Simulation summary

| crystal | system | method | remark | result |
|---|---|---|---|---|
| amorphous SiO2 surface with an OH density of 4.1 nm⁻² | reaction O-H* + HfCp(NMe2)3 → O-Hf(C5H5)(NMe2)2* + HNMe2 (HfCp(NMe2)3 = (cyclopentadienyl)tris(dimethylamido)hafnium) at a full inhibitor layer of butyl(dimethylamino)dimethylsilane (bound by SiMe2(nBu)(NMe2) + H* → SiC6H15* + C2H7N; 2.1 per nm²), less one molecule per cell,, 1.45 nm² cell | r²SCAN+rVV10 | an unconfirmed saddle; one patch of a glass that a learned potential made; the slab has a lower form | reacting H-N distance at the transition state 1.31 Å; reacting Hf-O distance at the transition state 3.75 Å; reacting O-H distance at the transition state 1.18 Å; reacting Hf-N distance at the transition state 2.17 Å |
| amorphous Si3N4 with 4.3 NH2 and 4.3 NH per nm² | reaction [C4H10O3Si]H* + Hf(NMe2)4 → [C4H10O3Si]Hf(NMe2)3* + HNMe2 (Hf(NMe2)4 = tetrakis(dimethylamido)hafnium) at a full inhibitor layer of butyltrihydroxysilane (bound by Si(nBu)(OH)3 + NH2* → SiC4H11O3* + NH3; 3.4 per nm²), 1.16 nm² cell | r²SCAN+rVV10 | one patch of a glass that a learned potential made; the slab has a lower form | reacting H-N distance at the transition state 1.32 Å; reacting Hf-O distance at the transition state 2.94 Å; reacting O-H distance at the transition state 1.19 Å; reacting Hf-N distance at the transition state 2.14 Å |
| clean (0001) surface of ruthenium | reaction [C6H17NSi2]H* + Hf(NMe2)4 → [C6H17NSi2]Hf(NMe2)3* + HNMe2 (Hf(NMe2)4 = tetrakis(dimethylamido)hafnium) at a full inhibitor layer of hexamethyldisilazane (bound by SiMe3(NHSiMe3) → Si2C6H18N* + ½ H2; 1.9 per nm²), 1.57 nm² cell | r²SCAN+rVV10 | other bonds change too | reacting H-N distance at the transition state (shorter of two) 1.26 Å; reacting H-N distance at the transition state (longer of two) 1.40 Å; reacting Hf-N distance at the transition state (shorter of two) 2.28 Å; reacting Hf-N distance at the transition state (longer of two) 2.42 Å |
| amorphous HfO2 surface with an OH density of 6.7 nm⁻² | reaction O-H* + HfCp(NMe2)3 → O-Hf(C5H5)(NMe2)2* + HNMe2 (HfCp(NMe2)3 = (cyclopentadienyl)tris(dimethylamido)hafnium) at a full inhibitor layer of butyl(dimethylamino)dimethylsilane (bound by SiMe2(nBu)(NMe2) + H* → SiC6H15* + C2H7N; 2.5 per nm²), less one molecule per cell,, 1.19 nm² cell | r²SCAN+rVV10 | one patch of a glass that a learned potential made | reacting H-N distance at the transition state 1.41 Å; reacting Hf-O distance at the transition state 2.35 Å; reacting O-H distance at the transition state 1.14 Å; reacting Hf-N distance at the transition state 2.25 Å |
| W native oxide, modeled as a-WO3 with 4.1 OH/nm² | reaction [C4H12NSi]H* + Hf(NMe2)4 → [C4H12NSi]Hf(NMe2)3* + HNMe2 (Hf(NMe2)4 = tetrakis(dimethylamido)hafnium) at a full inhibitor layer of bis(dimethylamino)dimethylsilane (bound by SiMe2(NMe2)2 + 2 H* → SiC4H13N* + C2H7N; 2.0 per nm²), less one molecule per cell,, 1.46 nm² cell | r²SCAN+rVV10 | one patch of a glass that a learned potential made | reacting H-N distance at the transition state (shorter of two) 1.04 Å; reacting H-N distance at the transition state (longer of two) 1.89 Å; reacting Hf-N distance at the transition state (shorter of two) 2.25 Å; reacting Hf-N distance at the transition state (longer of two) 3.55 Å |
| clean (110) surface of molybdenum | reaction [C6H5N]H* + Mo(NMe2)4 → [C6H5N]Mo(NMe2)3* + HNMe2 (Mo(NMe2)4 = tetrakis(dimethylamido)molybdenum) at a full inhibitor layer of aniline (bound by aniline → C6H6N* + ½ H2; 2.6 per nm²), less one molecule per cell,, 1.54 nm² cell | r²SCAN+rVV10 | an unconfirmed saddle | reacting H-N distance at the transition state (shorter of two) 1.28 Å; reacting H-N distance at the transition state (longer of two) 1.34 Å; reacting Mo-N distance at the transition state (shorter of two) 2.06 Å; reacting Mo-N distance at the transition state (longer of two) 3.81 Å |
| amorphous InGaZnO4 surface with an OH density of 6.9 nm⁻² | reaction O-H* + Hf(NMe2)4 → O-Hf(NMe2)3* + HNMe2 (Hf(NMe2)4 = tetrakis(dimethylamido)hafnium) at a full inhibitor layer of (dimethylamino)trimethylsilane (bound by SiMe3(NMe2) + H* → SiC3H9* + C2H7N; 3.4 per nm²), 1.16 nm² cell | r²SCAN+rVV10 | a surface atom is drawn up, over an unknown barrier; an unconfirmed saddle; one patch of a glass that a learned potential made; the slab has a lower form | reacting H-N distance at the transition state 1.33 Å; reacting Hf-O distance at the transition state 2.40 Å; reacting O-H distance at the transition state 1.22 Å; reacting Hf-N distance at the transition state 2.23 Å |
| amorphous Al2O3 surface with an OH density of 7.2 nm⁻² | reaction O-H* + Mo(NMe2)4 → O-Mo(NMe2)3* + HNMe2 (Mo(NMe2)4 = tetrakis(dimethylamido)molybdenum) at a full inhibitor layer of acetylacetone (enol) (bound by Hacac + OH* → C5H7O2* + H2O; 3.6 per nm²), less one molecule per cell,, 1.11 nm² cell | r²SCAN+rVV10 | one patch of a glass that a learned potential made; the slab has a lower form | reacting H-N distance at the transition state 1.39 Å; reacting Mo-O distance at the transition state 2.17 Å; reacting O-H distance at the transition state 1.12 Å; reacting Mo-N distance at the transition state 2.19 Å |
| clean (110) surface of tungsten | reaction [C4H10O3P]H* + HfCp(NMe2)3 → [C4H10O3P]Hf(C5H5)(NMe2)2* + HNMe2 (HfCp(NMe2)3 = (cyclopentadienyl)tris(dimethylamido)hafnium) at a full inhibitor layer of butylphosphonic acid (bound by BuPO3H2 → PC4H10O3* + ½ H2; 5.4 per nm²), less one molecule per cell,, 1.48 nm² cell | r²SCAN+rVV10 | an unconfirmed saddle; the reference layer relaxed to a lower form | reacting H-N distance at the transition state 1.38 Å; reacting Hf-O distance at the transition state 4.11 Å; reacting O-H distance at the transition state 1.15 Å; reacting Hf-N distance at the transition state 2.20 Å |
| TiN(100) (clean surface) | reaction [C6H5N]H* + Mo(NtBu)2(NMe2)2 → [C6H5N]Mo(NtBu)2(NMe2)* + HNMe2 (Mo(NtBu)2(NMe2)2 = bis(tert-butylimido)bis(dimethylamido)molybdenum) at a full inhibitor layer of aniline (bound by aniline → C6H6N* + ½ H2; 4.5 per nm²), less one molecule per cell,, 1.78 nm² cell | r²SCAN+rVV10 | an unconfirmed saddle | reacting H-N distance at the transition state (shorter of two) 1.27 Å; reacting H-N distance at the transition state (longer of two) 1.30 Å; reacting Mo-N distance at the transition state (shorter of two) 2.12 Å; reacting Mo-N distance at the transition state (longer of two) 3.95 Å |
| disordered RuO2 layer on Ru(0001), with 3.8 OH per nm² (a model of ruthenium's native oxide) | reaction O-H* + Hf(NMe2)4 → O-Hf(NMe2)3* + HNMe2 (Hf(NMe2)4 = tetrakis(dimethylamido)hafnium) at a full inhibitor layer of aniline (bound by aniline + OH* → C6H6N* + H2O; 3.8 per nm²), less one molecule per cell,, 1.57 nm² cell | r²SCAN+rVV10 | its electronic state is in doubt; one patch of a glass that a learned potential made | reacting H-N distance at the transition state 1.38 Å; reacting Hf-O distance at the transition state 2.10 Å; reacting O-H distance at the transition state 1.17 Å; reacting Hf-N distance at the transition state 2.26 Å |